## MgMnRh4Ga2 [P4/mmm]
DFT (r2SCAN) results
d ln μ/d ln V of the magnetic moment μ: 0.47
bulk modulus −V(∂P/∂V): 186 GPa

## CoZrGe [Pnma, No. 62]
DFT (r2SCAN) results
d ln μ/d ln V of the magnetic moment μ: 2.36
bulk modulus −V(∂P/∂V): 148 GPa

## Sr3Ru2O7 [I4/mmm]
DFT (r2SCAN) results
d ln μ/d ln V of the magnetic moment μ: 0.20
bulk modulus −V(∂P/∂V): 157 GPa

## Co2ZrP2 [I4/mmm, No. 139]
DFT (r2SCAN) results
d ln μ/d ln V of the magnetic moment μ: 1.53
bulk modulus −V(∂P/∂V): 205 GPa

## Nb3Ta4Ti [Pmmm, No. 47]
DFT (r2SCAN) results
d ln μ/d ln V of the magnetic moment μ: 17.3
bulk modulus −V(∂P/∂V): 175 GPa

## Ag2IrF8 [C2/m]
r2SCAN+rVV10 results
d ln μ/d ln V of the magnetic moment μ: 0.05
bulk modulus −V(∂P/∂V): 33.5 GPa

## Ru3MnY2 [R-3m, No. 166]
DFT (r2SCAN) results
d ln μ/d ln V of the magnetic moment μ: 2.55
bulk modulus −V(∂P/∂V): 133 GPa

## elemental chromium (Cr) [Im-3m, No. 229]
DFT (r2SCAN) results
d ln μ/d ln V of the magnetic moment μ: 1.59
bulk modulus −V(∂P/∂V): 108 GPa
experiment: bulk modulus 162 GPa (bcc, single crystal, 300 K, adiabatic)